Simulation summary

With RPBE//r2SCAN+rVV10, we obtain for the etch step (*O)2SiF2 + CHF3(g) → (*O)SiF3 + *OCHF2 (CHF3 breaking the Si-O back bond; once the site has reacted with 1 HF) on a-SiO2 (4.1 F/nm²) (central Si with r(Si–F) = 1.56, 1.57 Å and r(Si–O) = 1.60, 1.60 Å before reaction, scissile bond 1.60 Å, A_cell = 1.45 nm²) (remark: r2SCAN+rVV10 missed its lab check on barriers; one patch of a glass that a learned potential made; one site of one small amorphous model; the surface is metastable, as it has a lower form) a reaction barrier measured from the adsorbed initial state of 2.80 eV, a ΔETS vs. isolated reactants of 3.03 eV, a reverse activation energy of 2.79 eV and an overall activation energy (maximum energy increase from any state to any subsequent state) of 3.03 eV.

Calculations on the etch step Cl2(g) → Cl (held as an anion, near the surface but with no covalent bond to it) + Cl (on the site's own Si and its neighbour Si), with the surface's Si-Si parted (the first reaction of Cl2 near the Si-Ge back bond of (*Ge)(*Si)(*SiCl)SiCl; Ge in place of one of the site's Si neighbours) on Si(100)-(2×1), with one Cl on each dimer atom (1.18 nm² cell) with r2SCAN+rVV10 (remark: this method missed its lab check on barriers; another bond may react more easily) yield a reaction barrier measured from the adsorbed initial state of 0.65 eV, a ΔETS vs. isolated reactants of 0.46 eV, a reverse activation energy of 0.71 eV and an overall activation energy (maximum energy increase from any state to any subsequent state) of 0.65 eV.